Simulation summary

Crystal	Symmetry	Method	V/N [Å³/atom]
HfTaNbTiO8	No. 35	SevenNet-l3i5 (machine-learned potential)	12.1
Ti3Ta2NbC6	No. 10	r2SCAN	10.7